Calculated properties

Formula; Space group; System; Theory; Result
BaGa3Mg; -; slab model of the (100) surface, thickness ≈ 14 Å, Sn substituted for the outermost Ga; DFT (PBEsol); density of states within about 0.2 eV of the Fermi level 0.394 states/eV per atom
TiPdZn2; F-43m; Ag substituting for Pd, 1 in 8; DFT (PBEsol); substitution energy 1.25 eV